Simulation summary

Pd2SnPbF12 (space group R-3m); HSE06 (remark: doubtful: the cell and its end members may not have kept one structure); energy of mixing from PdPbF6 and PdSnF6 in the R-3m structure -0.237 meV/atom